With r2SCAN+rVV10, we obtain for Ti2CoNi3Al10 [#38] a heat of formation of -0.55 eV/atom.